First-principles data

Compound; Symmetry; Functional; Remark; Formation energy [eV per atom]; experiment
PtLi2In; P4/mmm; HSE06; doubtful: it includes the strain energy of another functional's geometry; -0.56; -
BaCu3Si; R3m; PET-MAD-S 1.6 (machine-learned potential); doubtful: the cell isn't fully relaxed; -0.14; -
ordered CsCd0.5Zn0.5F3; Fm-3m; r²SCAN; -; -2.76; -
Ag2InGaTe4; I-42m; LDA; -; -0.12; -
InGaAl3As5; Imm2; HSE06; -; -0.53; -
LuAlBr6; C2; optB88-vdW; -; -1.86; -
GaAlP2; R3m; RPA@r²SCAN; -; -0.67; -
C3BrN; P21/m; LDA; doubtful: it includes the strain energy of another functional's geometry; 0.79; -
Hf4Al2CB; P-3m1; LDA; doubtful: it includes the strain energy of another functional's geometry; -0.55; -
TiNbCo2NiAl; C2/m; LDA; doubtful: it includes the strain energy of another functional's geometry; -0.38; -
InGaAl2Sb4; Cm; HSE06; -; -0.25; -
MnCu2Ga; Fm-3m; r²SCAN; -; -0.15; -
RhAg5; P4/mmm; r²SCAN; -; 0.11; -
ordered Sc0.25Ga0.25Al0.5N; Pmm2; mBEEF; -; -1.33; -
YSc2GaN4; R3m; r²SCAN; -; -1.59; -
Ca4Pt; Pm-3m; r²SCAN; -; -0.47; -
CaZnAsF; P4/nmm; PBEsol; -; -1.86; -
K2TlInCl8; I-4; r²SCAN; -; -1.54; -
La2AgSi; Fm-3m; r²SCAN; -; -0.47; -
TaVNi2Al2; P-4m2; r²SCAN; -; -0.29; -
Ti3Ga; Pm-3n; mBEEF; -; -0.35; -
CaN6; Fddd; optB88-vdW; doubtful: it includes the strain energy of another functional's geometry; -0.29; formation enthalpy = 3.5 kcal/mol (298 K)
AgGa2AsSe2; I-4m2; PBEsol+D3; doubtful: it includes the strain energy of another functional's geometry; -0.35; -
CoPb2; I4/mcm; HSE06; -; 0.52; -